Simulation summary

tetragonal Li2ZnSnSe4 (lithium zinc tin selenide) [I-4], +2% biaxial strain in the (001) plane by GGA-PBE → computed band gap 1.47 eV [expt.: unstrained Li2ZnSnSe4 (monoclinic, Pc): band gap 2.0 eV]
tetragonal LaInSb (lanthanum indium antimonide) [I41md], at 1 GPa by r2SCAN meta-GGA → density of states within about 0.2 eV of the Fermi energy 0.362 states/eV per atom
orthorhombic TaWN2 (tantalum tungsten nitride) [Imm2], +1.5% biaxial strain in the (001) plane, other dimensions held by GGA-PBE → density of states within about 0.2 eV of the Fermi energy 0.371 states/eV per atom, Fermi-surface average of v_F 5.173 10⁵ m/s, E_strain 12.53 meV/atom, average in-plane normal stress (+ tensile, − compressive) 12.34 GPa
InGaAl2N4 [I-4], -1.2% uniaxial strain along [100] by DFT-LDA → E_strain 0.788 meV/atom, σ_uniaxial (tensile > 0) -1.792 GPa
monoclinic ordered Ga0.8Al0.2As0.2P0.2Sb0.6 [Cm], +1.5% uniaxial strain along [001] by HSE06@PBE → computed minimum direct band gap 0.687 eV
rhombohedral AgCu2Sb (silver copper antimonide) [R-3m], at 4.5 GPa by PET-OMat-S (machine-learned potential) → cell volume per atom 16.2 Å³/atom
orthorhombic ScNbGe2 (scandium niobium germanide) [Pmn21] by PET-OMat-S (machine-learned potential) → formation energy per atom -0.56 eV atom⁻¹
rhombohedral PbSi5N8 [R-3m], +1.5% biaxial strain in the (0001) plane, other dimensions held by GGA-PBE → mean nearest-neighbour (NN) spacing 1.892 Å, smallest first-neighbour distance of nitrogen 1.812 Å, longest center-to-vertex distance in the N coordination polyhedron 2.166 Å
orthorhombic Pb3Cl5Br [Cmc21], at 4.5 GPa by SCAN (remark: doubtful) → electron band mass 0.69 m_e
cubic NiHgF3 (nickel mercury fluoride) [Pm-3m], spins ferromagnetic by GGA-PBE → density of states within about 0.4 eV of the Fermi energy 0.404 states/eV per atom, degree of spin polarisation around E_F -11.86 %, maximum site-projected spin moment 1.725 μ_B
rhombohedral SbFeO3 [R3c], no spin by DFT-LDA (remark: doubtful) → total energy with respect to the ferromagnetically initialised solution -28.69 meV per Fe atom
HfZrO4 [Pc], -1.5% biaxial strain in the (001) plane by PET-OMat-S+D3(BJ) (machine-learned potential) → E_strain 6.414 meV/atom, average in-plane normal stress (+ tensile, − compressive) -5.854 GPa
Ge4SSe3 [Pm], -2% biaxial strain in the (001) plane by DFT-LDA (remark: doubtful: the gap is so narrow that the bands may be crossed or inverted) → computed minimum direct band gap 0.478 eV
tetragonal La2Sb (lanthanum antimonide) [I4/mmm], -2% biaxial strain in the (001) plane by GGA-PBE → density of states within about 0.2 eV of the Fermi energy 1.331 states/eV per atom, E_strain 7.967 meV/atom, average in-plane normal stress (+ tensile, − compressive) -2.035 GPa
trigonal ordered K0.5Na0.5Cl [P-3m1], +1.5% biaxial strain in the (0001) plane, other dimensions held by PBE0 → computed band gap 6.92 eV
rhombohedral Na3Fe3PtO8 (sodium iron platinum oxide) [R-3m], on the lattice of Na3Fe3NiO8 by GGA-PBEsol → total magnetic moment per atom 0.20 μ_B/atom